{"compound": "Y6RhZn", "space_group": "C2/m", "system": "Al substituting for Zn, 1 in 4", "method": "vdW-DF-C09", "remark": "doubtful: it includes the strain energy of another functional's geometry", "substitutional energy [eV]": 0.05}
{"compound": "Sn3Ge8Si", "space_group": "P3m1", "system": "Ga substituting for Si, 1 in 4", "method": "r²SCAN", "remark": "doubtful", "substitutional energy [eV]": -0.32}
{"compound": "monoclinic BaSbAs", "space_group": "P21/m", "system": "La-for-Ba substitution (LaBa), 1 in 8", "method": "r²SCAN", "substitutional energy [eV]": -0.40}
{"compound": "triclinic CuInSnTeSe3", "space_group": "P1", "method": "HSE", "ρ [g cm⁻³]": 5.490, "mean distance to the closest neighbouring atom [Å]": 2.527, "a-axis lattice constant [Å]": 5.843, "unit cell dimension b [Å]": 5.816, "unit-cell edge length c [Å]": 7.074, "average distance from Te to its 3 nearest neighbors [Å]": 2.719}